Simulation summary

Crystal; Case; Theory; Remark; Result
O vacancy near the amorphous Al2O3/amorphous InGa3Zn2O8 interface; 2.4 Å into the amorphous InGa3Zn2O8 from interface 1, at a site bonded to 2 Ga + 2 Zn; r2SCAN; "one site in one model; a metastable level in HSE06; the glass itself may hold the carrier; includes a wider rearrangement of the stack; not converged with the cell's size; the same calculation in HSE06 missed its lab check"; +1/0 CTL referenced to the VBM of amorphous InGa3Zn2O8 1.51 eV
N-decorated O vacancy near the interface of amorphous HfO2 on amorphous InGa3Zn2O8; 5.8 Å into the amorphous HfO2 from interface 1; HSE06; "one site in one model; a metastable level; this method missed its lab check"; 0/-1 CTL referenced to the VBM of amorphous InGa3Zn2O8 2.46 eV